V6IrGe (Pm-3) by r2SCAN => ⟨q_Bader⟩(V) 0.64 e, ⟨q_Bader⟩(Ir) -2.45 e, ⟨q_Bader⟩(Ge) -1.39 e
CsCu3Zn2V2O10Cl (C2) by r2SCAN => electron density-of-states effective mass 3.2 m_e, 300 K effective density of conduction-band states NC 1.4e+20 cm⁻³, separation between the lowest conduction band and the next one of the same spin 0.07 eV, hole effective mass 3.1 m_e, density-of-states mass md* for holes 2.7 m_e, effective valence band density of states (300 K) 1.1e+20 cm⁻³
YHfIrO6 (P-31c) by HSE06 => largest unsigned sphere-projected magnetic moment among iridium sites 0.91 μB, largest unsigned sphere-projected magnetic moment among oxygen sites 0.17 μB
Ba6Ca6Mg(CO3)13 (R3) by HSE06 => computed electronic band gap 6.7 eV
Sc3Rh3Ga8 (Immm) by r2SCAN => absorptive part of the interband relative permittivity at 3 eV 17, absorptive part of the interband relative permittivity at 5 eV 10
SrNi4P3 (P4/mmm) by r2SCAN => nickel 3d occupation number per atom 8.9, DOS-weighted average of E − EF over occupied Ni 3d states -2.54 eV, phosphorus 3p occupation number per atom 4.0, DOS-weighted average of E − EF over occupied P 3p states -4.51 eV
NiGeTeO6 (P-31c) by r2SCAN+U shifted to the HSE06 gap => n⊥c (λ = 589 nm) 2.00, n (E ∥ c, λ = 589 nm) 1.93
Mg2HfO4 (Fd-3m) by r2SCAN => ⟨V_Bader⟩(Mg) 4.6 Å3, ⟨V_Bader⟩(Hf) 12.1 Å3, ⟨V_Bader⟩(O) 14.6 Å3
Ag3Zn3Ga2 (C2/m) by r2SCAN => gallium 4p occupation number per atom 2.4, DOS-weighted average of E − EF over occupied Ga 4p states -4.01 eV
RbPdPS4 (I4/mcm) by r2SCAN+rVV10 => E_form -0.7 eV per atom
C10H8AuCl2N3O3 (C2/c) by r2SCAN+rVV10 => computed smallest direct gap 1.29 eV, computed fundamental gap including spin–orbit effects 1.34 eV
GdAg6O8Cl (Fm-3m) by r2SCAN => chlorine 3p occupation number per atom 5.7, DOS-weighted average of E − EF over occupied Cl 3p states -1.74 eV, oxygen 2p occupation number per atom 4.9, DOS-weighted average of E − EF over occupied O 2p states -3.91 eV
Rb2CaHgBr6 (P21/c) by r2SCAN+rVV10 => Hg–Br nearest-neighbor distance 2.79 Å, Ca–Br nearest-neighbor distance 2.86 Å, Rb–Br nearest-neighbor distance 3.41 Å
TaWMo (P3m1) by r2SCAN => ⟨q_Bader⟩(Ta) 0.56 e, ⟨q_Bader⟩(W) -0.44 e, ⟨q_Bader⟩(Mo) -0.12 e
Y3GeO2 (Immm) by r2SCAN => Vzz at the Ge nucleus 5.75 ×10²¹ V/m², Ge-site field-gradient asymmetry parameter 0.77, absolute value of eQV_zz/h at the germanium nucleus 27.3 MHz, highest-frequency Ge NQR line 4.32 MHz, Vzz at the O nucleus 1.67 ×10²¹ V/m², O-site field-gradient asymmetry parameter 0.53
HfZrTiNi2Pd2As4 (Pm) by r2SCAN => nickel 3d occupation number per atom 8.9, DOS-weighted average of E − EF over occupied Ni 3d states -2.24 eV, palladium 4d occupation number per atom 9.2, DOS-weighted average of E − EF over occupied Pd 4d states -3.70 eV, arsenic 4s occupation number per atom 1.6, DOS-weighted average of E − EF over occupied As 4s states -12.17 eV